DFT results

- cluster of 3 tungsten atoms on the (100) face of silicon (2×1 reconstruction), with one OH and one H coadsorbed on every dimer and all OH lined up on one side of the row, lowest-energy structure found, surface reactions included: rev-vdW-DF2 (remark: the same calculation in r2SCAN+rVV10 missed its lab check; an atom lies within the surface; includes the cost of raising sunken adatoms to the surface; it reacts with the surface, and a lower structure may well be missing) binding energy per atom against isolated adatoms (positive if bound) 1.13 eV